| compound | case | functional | remark | thermodynamic threshold (T = 0 K) [eV] |
|---|---|---|---|---|
| dissociative (e,2e) reaction of gas-phase As2H4 leading to neutral AsH2AsH and the H⁺ ion | parent molecule: diarsane | r²SCAN-D4//ωB97X-D3(BJ) | - | 16.58 |
| the gas-phase dissociative electron attachment e⁻ + TiCl3(OH) → TiCl3 + OH⁻ | - | r²SCAN-D4//ωB97X-D3(BJ) | not checked against measurements | 2.96 |
| the gas-phase dissociative electron attachment e⁻ + MoO2(acac)2 → MoO2(acac) + acac⁻ | acac: acetylacetonato | PBE0-D3(BJ)//ωB97X-D3(BJ) | not checked against measurements | 0.37 |
| gas-phase dissociative electron attachment e⁻ + InCl2(SMe) → InCl2⁻ + SMe | - | PBE0-D3(BJ)//ωB97X-D3(BJ) | not checked against measurements | -0.50 |